Simulation summary

| Compound | Symmetry | Case | Theory | Remark | IP [eV] |
|---|---|---|---|---|---|
| ZrSnSe4 (zirconium tin selenide) | P2_1/m | sheet, thickness 1 layer | TASK | - | 6.3 |
| Pb2O3 | Pnma | (001) surface, 11.7 Å film | rev-vdW-DF2 | doubtful: the cells may differ in a second way, such as a distortion that only some of them made, so their differences needn't come from the stated change | 5.3 |
| ordered WSe1.5Te0.5 | P2/m | sheet, 2 ML | r2SCAN+D3(BJ) | - | 4.7 |
| SnHfSe3 (tin hafnium selenide) | P2_1/m | sheet, thickness 1 layer | LDA | - | 5.3 |